DFT results

Task: estimate the r2SCAN result for a CoO₂(100) slab (space group Pnma, No. 62).
Answer: surface energy 0.9 J/m²

Q: What does r²SCAN+rVV10 give for a ZrTiS₆(001) slab (space group Pm, No. 6)?
A: The surface energy is 0.2 J/m².

Task: estimate the r2SCAN result for a MnFeCoNiB₄(112) slab (space group Pmm2, No. 25).
Answer: surface energy 2.3 J/m²

Q: What does r2SCAN give for a CoF₂(221) slab (space group Pa3̄, No. 205)?
A: The surface energy is 0.7 J/m².

Q: What does r2SCAN give for a spinel MnRh₂O₄(311) slab (remark: may be polar)?
A: The surface energy is 1.7 J/m².

Task: estimate the r2SCAN result for a Co₂Pd₃(011̄5) slab (space group R3̄m, No. 166).
Answer: surface energy 1.4 J/m²

Task: estimate the r²SCAN+rVV10 result for a C49 TiSi₂(151) slab (space group Cmcm, No. 63).
Answer: surface energy 2.0 J/m²

Task: estimate the r2SCAN result for an inverse Heusler Fe₂CoSi(331) slab (space group F4̄3m, No. 216).
Answer: surface energy 2.5 J/m²

Task: estimate the r2SCAN result for a Sr₂Mn₂OSe₂F₂(107) slab (space group I4/mmm, No. 139).
Answer: surface energy 0.7 J/m²

Task: estimate the r²SCAN+U result for a K₃CuO₃(101) slab (space group P1̄, No. 2).
Answer: surface energy 0.4 J/m²

Task: estimate the r2SCAN result for a Ba₂MoO₅(110) slab (space group I4cm, No. 108).
Answer: surface energy 0.6 J/m²

Task: estimate the r2SCAN result for a CaSn₂O₅(100) slab (space group Cmcm, No. 63).
Answer: surface energy 0.8 J/m²